Calculated properties

According to r²SCAN+rVV10, the reaction Si-H* + Hacac → Si-acac* + H2 (Hacac = acetylacetone (enol)) on Si(100)-(2×1), with one H on each dimer atom (1.18 nm² cell) (remark: this method missed its lab check on barriers; a higher saddle may lie on the way) has an activation barrier relative to the adsorbed state of 1.28 eV and an apparent activation energy relative to the separated reactants of 0.90 eV.

According to HSE06-D3(BJ)//r²SCAN+rVV10 with a ωB97M-V cluster correction, the reaction B2H6(g) → BH3* + BH3(g) (dissociative adsorption) at the two atoms of one dimer (bare Ge and bare Ge) on otherwise H-covered Si(001)-2×1, with its top two layers of Ge (2.36 nm² supercell) (remark: r2SCAN+rVV10 missed its lab check on barriers; a lower path may exist; the products lie above the transition state; the saddle covers only part of the step) has an E_a from the adsorbed state of 0.73 eV, a TS energy vs. separated reactants of 0.33 eV and an effective energy barrier including the desorption step (largest climb from any state to any later state) of 0.99 eV.

At the rev-vdW-DF2//r²SCAN+rVV10 level, the reaction AcOH → OAc* + H* (by O-H scission, opening one of the surface's Si-O bonds; AcOH = acetic acid) on amorphous SiO2 with 4.1 OH per 100 Å² of surface (surface cell area 1.45 nm²) (remark: r2SCAN+rVV10 missed its lab check on barriers; a lower path may exist; one patch of a glass that a learned potential made; the slab has a lower form) shows an activation barrier relative to the adsorbed state of 1.46 eV and an apparent activation energy relative to the separated reactants of 0.42 eV.

At the r²SCAN+rVV10 level, the etch step *YF2 + *O + HF(g) + H2O(g) → *YF2-F + *O-H + H2O(g) (HF splitting its H-F bond over YF2 and O, with H2O as the proton's relay) on fluorinated bixbyite Y2O3(111), with 3.1 bridging F per nm² (1.94 nm² supercell) (remark: not checked against measurements; no saddle was found; the barrier from the intact adsorbed state is unknown) shows an activation barrier from the start of the path of 0.00 eV and an overall activation barrier including product desorption (maximum energy increase from any state to a subsequent one) of 1.15 eV.

According to ωB97M-V//r²SCAN+rVV10, the ligand transfer F* + Si(CH3)4 → CH3* + SiF(CH3)3, which hands CH3 to a top Si atom (originally bonded to 3 N and 1 F) on β-Si3N4(0001) with 6.0 F and 6.0 NH per nm² (1.50 nm² cell) (remark: r2SCAN+rVV10 missed its lab check on barriers; a lower path may exist) has an E_a from the adsorbed state of 3.44 eV, an E_TS relative to the separated reactants of 3.03 eV, an E_TS − E_products(ads) of 3.60 eV and an overall activation barrier including product desorption (maximum energy increase from any state to a subsequent one) of 3.44 eV.

At the optB88-vdW//r²SCAN+rVV10 level, the reaction HfCpCl3 → Hf(C5H5)Cl2* + Cl* (with one of the surface's OH pulled off it and onto the Hf in the product's settled form; HfCpCl3 = trichloro(cyclopentadienyl)hafnium) on amorphous Al2O3 with 7.2 OH per nm² (1.11 nm² cell) (remark: r2SCAN+rVV10 missed its lab check on barriers; includes a surface proton's move; one patch of a glass that a learned potential made; other bonds change too; the saddle may be that of another motion; the slab has a lower form) shows an activation barrier relative to the adsorbed state of 0.95 eV.